Relaxed structures from a DFT study of Mn on Si's site at the 90° Shockley partial in Si (Fd-3m)

They can include metastable forms and reference structures, such as a clean host or a free molecule. Learned potentials proposed many of the starting structures, and made any amorphous part.

The defect in the dipole's cell (MnSi575, charge -1, net moment 4 μB), relaxed in r2SCAN:
576
Lattice="18.8433 -18.9121 -0.0004 21.0148 18.9121 -0.0003 0 0 15.3992" pbc="T T T"
Si 16.452 -12.989 0.046
Si 23.082 -12.99 0.047
Si 18.668 -12.201 0.04
Si 25.255 -12.155 0.04
Si 11.934 -9.839 0.031
Si 18.641 -9.839 0
Si 14.172 -9.042 0
Si 9.705 -5.785 0.047
Si 30.738 3.407 0.047
Si 30.727 5.813 0.036
Si 32.954 6.677 0.045
Si 26.255 9.057 0.003
Si 21.785 9.851 -0.002
Si 28.493 9.861 0.032
Si 15.16 12.168 0.03
Si 21.749 12.212 0.037
Si 17.334 13 0.036
Si 23.965 13 0.048
Si 21.002 -16.15 0.1
Si 16.544 -15.35 0.087
Si 7.473 -6.652 0.051
Si 9.695 -3.369 0.069
Si 31.783 -2.886 0.065
Si 5.062 -2.747 0.108
Si 35.345 2.758 0.098
Si 8.645 2.896 0.13
Si 4.336 3.569 0.102
Si 17.232 15.353 0.084
Si 23.865 15.36 0.09
Si 19.408 16.162 0.094
Si 31.346 -0.587 0.22
Si 37.922 -0.393 0.185
Si 2.473 0.404 0.189
Si 35.654 0.396 0.235
Si 4.731 -0.391 0.259
Si 9.088 0.618 0.534
Si 11.36 0.627 1.425
Mn 29.469 -0.458 1.743
Si 15.752 -0.396 1.693
Si 24.711 0.39 1.706
Si 26.493 -3.573 1.843
Si 13.152 -3.471 1.825
Si 19.912 -3.539 1.832
Si 15.454 -2.741 1.822
Si 22.149 -2.734 1.825
Si 22.439 -0.386 1.758
Si 18.016 0.394 1.757
Si 18.291 2.743 1.818
Si 24.992 2.74 1.829
Si 11.776 2.909 1.786
Si 20.529 3.547 1.832
Si 27.294 3.474 1.84
Si 13.992 3.594 1.805
Si 14.053 5.932 1.844
Si 15.293 -9.839 1.929
Si 21.948 -9.844 1.922
Si 28.518 -9.799 1.869
Si 17.525 -9.054 1.919
Si 24.144 -9.035 1.914
Si 30.723 -6.789 1.86
Si 17.563 -6.691 1.878
Si 24.176 -6.691 1.878
Si 13.086 -5.852 1.88
Si 19.797 -5.899 1.871
Si 26.378 -5.909 1.862
Si 28.676 -2.789 1.868
Si 20.634 5.907 1.87
Si 27.34 5.855 1.884
Si 16.259 6.701 1.866
Si 22.867 6.699 1.88
Si 9.684 6.798 1.863
Si 16.279 9.046 1.904
Si 22.898 9.063 1.918
Si 11.901 9.808 1.865
Si 25.129 9.849 1.931
Si 18.475 9.853 1.915
Si 17.686 -16.142 2.018
Si 19.884 -15.35 2.016
Si 13.082 -13.017 1.977
Si 19.783 -12.994 1.971
Si 15.31 -12.211 1.965
Si 21.981 -12.198 1.965
Si 10.813 -9.022 1.958
Si 10.828 -6.617 1.96
Si 32.897 -5.973 1.953
Si 6.316 -5.884 1.982
Si 32.829 -3.639 2.007
Si 6.242 -3.512 2.019
Si 34.965 -2.769 2.015
Si 8.464 -2.647 2.03
Si 31.926 2.662 2.009
Si 5.435 2.768 2.038
Si 34.158 3.52 2.01
Si 7.565 3.659 2.042
Si 7.506 5.991 1.971
Si 29.596 6.632 1.954
Si 29.609 9.036 1.957
Si 18.435 12.208 1.956
Si 25.103 12.22 1.967
Si 20.633 13.003 1.967
Si 20.526 15.359 2.01
Si 22.723 16.152 2.021
Si 1.399 -0.4 2.105
Si 34.515 -0.437 2.148
Si 39.002 0.409 2.097
Si 5.8 0.422 2.208
Si 32.185 0.303 2.252
Si 8.082 -0.31 2.393
Si 12.378 -0.304 3.42
Si 27.917 0.341 3.454
Si 14.674 0.404 3.594
Si 29.632 -3.797 3.741
Si 25.421 -2.74 3.735
Si 12.027 -2.645 3.742
Si 19.094 -0.4 3.689
Si 25.686 -0.386 3.663
Si 21.353 0.405 3.692
Si 15 2.748 3.721
Si 17.224 3.537 3.747
Si 10.774 3.757 3.737
Si 18.636 -9.844 3.849
Si 25.223 -9.83 3.842
Si 20.851 -9.05 3.841
Si 27.419 -9.057 3.799
Si 14.166 -9.048 3.849
Si 14.199 -6.666 3.809
Si 20.885 -6.692 3.802
Si 27.423 -6.74 3.784
Si 29.647 -6.088 3.797
Si 16.455 -5.901 3.798
Si 23.097 -5.888 3.794
Si 16.558 -3.538 3.753
Si 23.205 -3.532 3.758
Si 18.821 -2.751 3.753
Si 28.348 2.654 3.796
Si 21.618 2.758 3.753
Si 23.881 3.544 3.756
Si 17.325 5.894 3.786
Si 23.975 5.908 3.8
Si 10.779 6.062 3.776
Si 12.999 6.739 3.774
Si 19.54 6.698 3.798
Si 26.228 6.677 3.814
Si 12.999 9.059 3.793
Si 19.57 9.057 3.835
Si 15.194 9.838 3.831
Si 21.785 9.851 3.847
Si 21.001 -16.153 3.949
Si 16.539 -15.354 3.933
Si 16.448 -12.993 3.894
Si 23.079 -12.994 3.896
Si 18.664 -12.205 3.889
Si 25.252 -12.162 3.89
Si 11.926 -9.849 3.881
Si 7.474 -6.653 3.901
Si 9.705 -5.785 3.897
Si 9.696 -3.369 3.918
Si 35.339 2.754 3.94
Si 30.691 3.374 3.908
Si 30.706 5.792 3.892
Si 32.938 6.663 3.897
Si 26.254 9.058 3.851
Si 28.493 9.86 3.881
Si 15.157 12.173 3.871
Si 21.75 12.211 3.886
Si 17.331 13.002 3.884
Si 23.965 13 3.896
Si 17.228 15.356 3.934
Si 23.865 15.36 3.938
Si 19.405 16.162 3.938
Si 31.745 -2.901 3.957
Si 5.062 -2.747 3.957
Si 37.899 -0.396 4.007
Si 2.472 0.402 4.036
Si 35.618 0.389 4.045
Si 8.647 2.896 3.98
Si 4.335 3.566 3.951
Si 4.731 -0.392 4.108
Si 31.214 -0.63 4.294
Si 9.092 0.618 4.384
Si 28.97 -0.615 5.272
Si 11.363 0.627 5.275
Si 15.751 -0.396 5.544
Si 28.639 -2.909 5.633
Si 22.39 -0.384 5.636
Si 18.015 0.393 5.609
Si 24.634 0.412 5.596
Si 11.777 2.909 5.636
Si 28.52 -9.802 5.721
Si 30.74 -6.809 5.725
Si 17.56 -6.692 5.729
Si 24.162 -6.697 5.723
Si 13.086 -5.852 5.73
Si 19.792 -5.901 5.722
Si 26.366 -5.929 5.702
Si 26.425 -3.592 5.666
Si 13.152 -3.472 5.675
Si 19.902 -3.542 5.686
Si 15.454 -2.741 5.672
Si 22.137 -2.736 5.679
Si 18.291 2.742 5.668
Si 24.965 2.757 5.691
Si 20.528 3.547 5.682
Si 27.257 3.517 5.707
Si 13.993 3.593 5.655
Si 14.054 5.932 5.694
Si 20.633 5.907 5.719
Si 16.26 6.702 5.715
Si 22.866 6.699 5.73
Si 9.685 6.795 5.714
Si 11.907 9.792 5.726
Si 13.084 -13.019 5.825
Si 19.781 -12.996 5.82
Si 15.311 -12.211 5.814
Si 21.979 -12.201 5.814
Si 15.292 -9.839 5.778
Si 21.944 -9.847 5.771
Si 17.524 -9.055 5.769
Si 10.812 -9.022 5.808
Si 24.14 -9.041 5.762
Si 10.827 -6.617 5.81
Si 32.911 -5.982 5.806
Si 6.316 -5.884 5.831
Si 27.327 5.886 5.753
Si 7.506 5.99 5.821
Si 29.591 6.634 5.808
Si 16.279 9.047 5.751
Si 29.608 9.038 5.808
Si 22.898 9.063 5.768
Si 25.129 9.85 5.781
Si 18.475 9.853 5.764
Si 18.434 12.208 5.803
Si 25.104 12.22 5.816
Si 20.632 13.003 5.814
Si 17.683 -16.144 5.864
Si 19.882 -15.352 5.864
Si 32.847 -3.648 5.865
Si 6.243 -3.512 5.868
Si 34.975 -2.759 5.869
Si 8.465 -2.647 5.879
Si 1.388 -0.401 5.946
Si 38.984 0.405 5.929
Si 31.939 2.662 5.853
Si 5.436 2.768 5.886
Si 34.165 3.52 5.855
Si 7.565 3.659 5.892
Si 20.525 15.36 5.856
Si 22.723 16.153 5.868
Si 34.575 -0.414 6.011
Si 32.28 0.312 6.144
Si 5.803 0.422 6.055
Si 8.084 -0.31 6.241
Si 12.38 -0.304 7.272
Si 28.037 0.306 7.296
Si 14.678 0.404 7.447
Si 25.744 -0.395 7.473
Si 27.422 -9.051 7.647
Si 27.423 -6.731 7.63
Si 29.642 -6.053 7.628
Si 16.454 -5.901 7.649
Si 23.1 -5.887 7.644
Si 29.641 -3.746 7.587
Si 16.555 -3.539 7.605
Si 23.205 -3.53 7.607
Si 18.816 -2.751 7.608
Si 25.427 -2.741 7.585
Si 12.028 -2.645 7.593
Si 19.078 -0.399 7.551
Si 21.326 0.41 7.564
Si 15.002 2.747 7.573
Si 28.387 2.654 7.602
Si 21.607 2.761 7.611
Si 17.226 3.535 7.598
Si 23.867 3.554 7.618
Si 10.773 3.756 7.588
Si 17.327 5.892 7.635
Si 10.78 6.06 7.627
Si 13.001 6.731 7.628
Si 19.542 6.696 7.649
Si 16.451 -12.989 7.743
Si 23.081 -12.992 7.745
Si 18.667 -12.202 7.738
Si 25.254 -12.159 7.739
Si 11.928 -9.847 7.731
Si 18.637 -9.842 7.698
Si 25.225 -9.826 7.691
Si 14.168 -9.047 7.699
Si 20.852 -9.049 7.691
Si 14.199 -6.666 7.66
Si 20.886 -6.69 7.652
Si 9.705 -5.783 7.747
Si 30.714 5.797 7.741
Si 23.968 5.916 7.657
Si 26.218 6.696 7.676
Si 32.945 6.665 7.746
Si 13.004 9.049 7.65
Si 19.571 9.055 7.685
Si 26.25 9.071 7.709
Si 15.198 9.832 7.682
Si 21.785 9.849 7.698
Si 28.492 9.864 7.733
Si 15.166 12.166 7.724
Si 21.751 12.21 7.734
Si 17.338 13.001 7.735
Si 23.965 13 7.745
Si 21.002 -16.152 7.796
Si 16.547 -15.35 7.782
Si 7.473 -6.65 7.751
Si 9.696 -3.368 7.768
Si 31.771 -2.89 7.804
Si 5.063 -2.747 7.804
Si 35.349 2.758 7.79
Si 8.646 2.896 7.83
Si 30.719 3.38 7.754
Si 4.336 3.568 7.8
Si 17.237 15.355 7.783
Si 23.866 15.36 7.785
Si 19.413 16.162 7.789
Si 37.925 -0.393 7.866
Si 2.473 0.403 7.875
Si 35.661 0.398 7.912
Si 4.732 -0.392 7.952
Si 31.316 -0.609 8.17
Si 9.088 0.618 8.234
Si 29.067 -0.617 9.139
Si 11.36 0.626 9.125
Si 15.752 -0.396 9.402
Si 24.687 0.404 9.428
Si 26.438 -3.583 9.517
Si 13.152 -3.471 9.527
Si 19.908 -3.539 9.536
Si 28.655 -2.9 9.498
Si 15.455 -2.741 9.525
Si 22.145 -2.734 9.531
Si 22.424 -0.385 9.474
Si 18.017 0.393 9.475
Si 18.29 2.743 9.524
Si 24.977 2.752 9.533
Si 11.776 2.908 9.487
Si 20.526 3.548 9.542
Si 27.278 3.486 9.538
Si 13.992 3.591 9.507
Si 14.055 5.928 9.548
Si 15.295 -9.836 9.628
Si 21.948 -9.842 9.62
Si 28.519 -9.798 9.57
Si 17.527 -9.053 9.619
Si 24.144 -9.036 9.612
Si 30.734 -6.786 9.565
Si 17.563 -6.689 9.579
Si 24.168 -6.691 9.573
Si 13.086 -5.852 9.581
Si 19.796 -5.899 9.573
Si 26.374 -5.922 9.552
Si 20.632 5.908 9.574
Si 27.337 5.867 9.586
Si 16.261 6.698 9.564
Si 22.865 6.7 9.588
Si 9.685 6.798 9.563
Si 16.282 9.041 9.601
Si 22.896 9.064 9.622
Si 11.903 9.809 9.568
Si 18.477 9.851 9.614
Si 25.125 9.856 9.637
Si 17.692 -16.14 9.713
Si 19.889 -15.347 9.714
Si 13.09 -13.014 9.675
Si 19.786 -12.992 9.669
Si 15.317 -12.207 9.664
Si 21.983 -12.197 9.664
Si 10.814 -9.021 9.657
Si 10.828 -6.616 9.66
Si 32.916 -5.985 9.653
Si 6.314 -5.882 9.681
Si 32.856 -3.653 9.714
Si 6.241 -3.51 9.719
Si 34.985 -2.76 9.717
Si 8.463 -2.646 9.729
Si 31.956 2.661 9.708
Si 5.433 2.769 9.736
Si 34.177 3.526 9.705
Si 7.564 3.66 9.742
Si 7.506 5.992 9.67
Si 29.595 6.635 9.655
Si 29.608 9.039 9.657
Si 18.44 12.205 9.652
Si 25.101 12.225 9.669
Si 20.637 13.002 9.664
Si 20.533 15.358 9.706
Si 22.729 16.153 9.717
Si 1.409 -0.399 9.794
Si 39.02 0.412 9.776
Si 34.617 -0.41 9.87
Si 5.796 0.421 9.906
Si 32.335 0.316 10.027
Si 8.079 -0.31 10.092
Si 12.374 -0.304 11.122
Si 28.076 0.315 11.142
Si 25.782 -0.392 11.324
Si 14.669 0.403 11.297
Si 25.442 -2.736 11.44
Si 12.025 -2.645 11.443
Si 19.111 -0.399 11.405
Si 21.38 0.402 11.423
Si 14.999 2.746 11.424
Si 17.222 3.538 11.45
Si 10.772 3.758 11.437
Si 18.642 -9.837 11.548
Si 25.227 -9.823 11.542
Si 14.171 -9.043 11.549
Si 20.857 -9.044 11.541
Si 27.423 -9.046 11.497
Si 14.202 -6.663 11.51
Si 20.892 -6.686 11.502
Si 27.428 -6.726 11.482
Si 29.646 -6.046 11.481
Si 16.458 -5.899 11.499
Si 23.107 -5.882 11.495
Si 29.653 -3.74 11.455
Si 16.562 -3.536 11.456
Si 23.218 -3.524 11.458
Si 18.827 -2.749 11.46
Si 28.402 2.66 11.453
Si 21.622 2.756 11.461
Si 23.886 3.538 11.473
Si 17.324 5.895 11.488
Si 23.977 5.905 11.507
Si 10.778 6.062 11.476
Si 12.998 6.74 11.475
Si 19.539 6.699 11.501
Si 26.23 6.676 11.519
Si 12.999 9.061 11.496
Si 19.569 9.058 11.537
Si 15.199 9.826 11.528
Si 21.784 9.853 11.55
Si 21.001 -16.151 11.649
Si 16.557 -15.343 11.632
Si 16.459 -12.983 11.593
Si 23.081 -12.991 11.596
Si 18.673 -12.198 11.588
Si 25.254 -12.157 11.589
Si 11.931 -9.843 11.58
Si 7.472 -6.651 11.6
Si 9.704 -5.784 11.597
Si 9.694 -3.368 11.618
Si 35.363 2.765 11.639
Si 30.731 3.391 11.599
Si 30.719 5.805 11.589
Si 32.95 6.671 11.595
Si 26.254 9.059 11.554
Si 28.492 9.863 11.581
Si 15.17 12.157 11.569
Si 21.749 12.213 11.587
Si 17.341 12.997 11.582
Si 23.964 13.004 11.599
Si 17.245 15.349 11.629
Si 23.864 15.363 11.64
Si 19.419 16.16 11.636
Si 31.789 -2.893 11.653
Si 5.062 -2.746 11.657
Si 37.966 -0.391 11.707
Si 2.468 0.403 11.736
Si 35.726 0.412 11.746
Si 8.645 2.897 11.679
Si 4.335 3.568 11.651
Si 4.729 -0.391 11.808
Si 31.344 -0.611 12.017
Si 9.086 0.619 12.084
Si 29.102 -0.591 13.002
Si 11.357 0.627 12.975
Si 15.751 -0.396 13.245
Si 22.488 -0.387 13.343
Si 18.015 0.394 13.311
Si 24.787 0.383 13.327
Si 11.774 2.909 13.336
Si 28.519 -9.795 13.421
Si 30.73 -6.779 13.423
Si 17.569 -6.685 13.429
Si 24.174 -6.687 13.425
Si 13.087 -5.851 13.43
Si 19.803 -5.895 13.424
Si 26.379 -5.913 13.404
Si 26.455 -3.573 13.374
Si 13.152 -3.471 13.375
Si 19.922 -3.535 13.389
Si 28.67 -2.877 13.364
Si 15.454 -2.741 13.373
Si 22.165 -2.732 13.389
Si 18.292 2.743 13.37
Si 25 2.739 13.392
Si 20.529 3.548 13.386
Si 27.295 3.475 13.401
Si 13.99 3.594 13.355
Si 14.052 5.932 13.394
Si 20.633 5.908 13.421
Si 27.344 5.859 13.439
Si 16.258 6.702 13.417
Si 22.867 6.699 13.433
Si 9.685 6.8 13.413
Si 11.902 9.815 13.419
Si 13.099 -13.003 13.524
Si 19.784 -12.992 13.521
Si 15.324 -12.2 13.513
Si 21.982 -12.196 13.515
Si 15.3 -9.83 13.478
Si 21.95 -9.841 13.471
Si 10.814 -9.02 13.507
Si 17.531 -9.048 13.469
Si 24.146 -9.032 13.462
Si 10.828 -6.616 13.509
Si 32.92 -6 13.497
Si 6.315 -5.884 13.531
Si 31.974 2.687 13.549
Si 7.506 5.993 13.521
Si 29.598 6.638 13.504
Si 16.279 9.046 13.455
Si 29.609 9.04 13.506
Si 22.898 9.063 13.469
Si 25.129 9.849 13.482
Si 18.475 9.853 13.466
Si 18.436 12.207 13.506
Si 25.103 12.22 13.517
Si 20.633 13.004 13.517
Si 17.687 -16.141 13.569
Si 19.886 -15.349 13.567
Si 32.867 -3.676 13.557
Si 6.241 -3.511 13.569
Si 34.989 -2.767 13.557
Si 8.463 -2.647 13.579
Si 39 0.409 13.649
Si 5.435 2.77 13.587
Si 34.19 3.54 13.553
Si 7.564 3.661 13.592
Si 20.527 15.361 13.561
Si 22.724 16.155 13.572
Si 1.397 -0.398 13.658
Si 34.684 -0.41 13.679
Si 5.799 0.422 13.757
Si 32.45 0.36 13.795
Si 8.08 -0.31 13.942
Si 12.376 -0.304 14.97
Si 28.344 0.276 15.122
Si 14.672 0.405 15.144
Si 19.097 -0.399 15.239
Si 25.941 -0.407 15.229
Si 21.356 0.405 15.245
Si 27.423 -9.04 15.348
Si 27.429 -6.719 15.336
Si 29.638 -6.013 15.332
Si 16.457 -5.899 15.348
Si 23.114 -5.879 15.348
Si 16.56 -3.537 15.303
Si 23.242 -3.522 15.315
Si 18.823 -2.749 15.304
Si 25.475 -2.733 15.312
Si 12.026 -2.645 15.292
Si 28.442 2.648 15.31
Si 15 2.748 15.271
Si 21.621 2.758 15.305
Si 17.223 3.538 15.297
Si 23.885 3.542 15.313
Si 10.772 3.757 15.286
Si 17.325 5.895 15.336
Si 10.778 6.062 15.325
Si 12.998 6.738 15.323
Si 19.54 6.698 15.349
Si 12.999 9.058 15.343
Si 25.228 -9.821 15.392
Si 20.857 -9.045 15.391
Si 14.202 -6.662 15.359
Si 20.897 -6.685 15.353
Si 29.63 -3.701 15.35
Si 23.976 5.907 15.352
Si 26.229 6.676 15.366
Si 19.569 9.057 15.386
Si 15.195 9.834 15.384
